{"formula": "PbSn5Te6", "sg": "C2/m", "xc": "HSE06", "remark": "doubtful", "hole mass (harmonic mean over directions) [m_e]": 0.052}
{"formula": "Cs2Cd2SPo2", "sg": "C2/m", "xc": "PBEsol", "hole mass (harmonic mean over directions) [m_e]": 0.339, "shear modulus (Hill average) [GPa]": 8.14, "Young's modulus (Hill average) [GPa]": 20.90, "Poisson's ratio (Hill average)": 0.283, "longitudinal speed of sound in a polycrystal [km/s]": 2.143}
{"formula": "Cu4Mg2SiGeSe7S", "sg": "Pm", "xc": "r2SCAN", "hole mass (harmonic mean over directions) [m_e]": 0.395, "energy of mixing from Cu4Mg2SiGeS8 and Cu4Mg2SiGeSe8 in the Amm2 structure [meV/atom]": 0.765}
{"formula": "SrReO3", "sg": "C2/m", "xc": "PBEsol", "remark": "doubtful", "hole mass (harmonic mean over directions) [m_e]": 2.118}
{"formula": "Cd4OSe2S", "sg": "Pc", "xc": "r2SCAN", "hole mass (harmonic mean over directions) [m_e]": 0.324, "energy of mixing from Cd4OS3 and Cd4OSe3 in the Pmn21 structure [meV/atom]": -0.282}
{"formula": "strontium orthovanadate", "sg": "C2", "xc": "r2SCAN", "remark": "doubtful", "hole mass (harmonic mean over directions) [m_e]": 2.083}
{"formula": "In2HfSiO7", "sg": "Cm", "xc": "vdW-DF3-opt1", "hole mass (harmonic mean over directions) [m_e]": 2.454}
{"formula": "Ga3Al2P4Sb", "sg": "Imm2", "xc": "LDA", "remark": "doubtful", "hole mass (harmonic mean over directions) [m_e]": 0.372}
{"formula": "BaGa2O4", "sg": "P6322", "xc": "WC", "remark": "doubtful", "hole mass (harmonic mean over directions) [m_e]": 2.063}
{"formula": "Nb2SbO7F", "sg": "Cmmm", "xc": "PBEsol", "hole mass (harmonic mean over directions) [m_e]": 2.193}
{"formula": "lanthanum scandate", "sg": "P-6m2", "xc": "LDA", "hole mass (harmonic mean over directions) [m_e]": 1.490}
{"formula": "Mn2GeBr6", "sg": "C2/m", "case": "2D sheet, 2-layer", "xc": "r2SCAN+rVV10", "hole mass (harmonic mean over directions) [m_e]": 1.173, "largest spin moment on one atom [μB]": 4.609}
{"formula": "ZrSnS4", "sg": "C2/m", "case": "sheet, 2 layers", "xc": "r2SCAN+rVV10", "hole mass (harmonic mean over directions) [m_e]": 0.379}
{"formula": "KRbLi2Te2", "sg": "P4mm", "xc": "r2SCAN+D3(BJ)", "remark": "doubtful", "hole mass (harmonic mean over directions) [m_e]": 0.833}
{"formula": "ordered In0.75Ga0.25Se", "sg": "Cm", "xc": "LDA", "remark": "doubtful: the gap is so narrow that the bands may be inverted", "hole mass (harmonic mean over directions) [m_e]": 0.089}
{"formula": "2H-tungsten disulfide", "sg": "P63/mmc", "case": "2D sheet, 2-layer", "xc": "r2SCAN+rVV10", "hole mass (harmonic mean over directions) [m_e]": 0.922}
{"formula": "Li2MgZrS4", "sg": "P2/m", "xc": "HSE06", "hole mass (harmonic mean over directions) [m_e]": 0.583}
{"formula": "ordered In0.25Al0.25Ga0.5P0.75Sb0.25", "sg": "Pm", "xc": "HSE06", "hole mass (harmonic mean over directions) [m_e]": 0.186, "energy of mixing from InGa3P3Sb and InAl3P3Sb in the Pm structure [meV/atom]": -11.65}
{"formula": "HfPt2S2Se4", "sg": "C2/m", "case": "sheet, 2 layers", "xc": "rVV10", "hole mass (harmonic mean over directions) [m_e]": 1.334}
{"formula": "Na3AgAu2C6", "sg": "C2/m", "xc": "r2SCAN", "hole mass (harmonic mean over directions) [m_e]": 0.863, "shear modulus (Hill average) [GPa]": 23.07, "Young's modulus (Hill average) [GPa]": 59.61, "energy of mixing from NaAgC2 and NaAuC2 in the P4/mmm structure [meV/atom]": -2.418, "Poisson's ratio (Hill average)": 0.292, "longitudinal speed of sound in a polycrystal [km/s]": 4.001}
{"formula": "Li3PS2O2", "sg": "Fmm2", "xc": "TASK", "remark": "doubtful", "hole mass (harmonic mean over directions) [m_e]": 1.342}
{"formula": "ordered In0.8Al0.2P0.6Sb0.4", "sg": "Imm2", "xc": "r2SCAN", "hole mass (harmonic mean over directions) [m_e]": 0.132}
{"formula": "Cu2GeS2Te", "sg": "Imm2", "xc": "HLE16", "hole mass (harmonic mean over directions) [m_e]": 0.420}
{"formula": "Sr4Bi2O", "sg": "I4/mmm", "xc": "MS-PBEl", "hole mass (harmonic mean over directions) [m_e]": 0.209}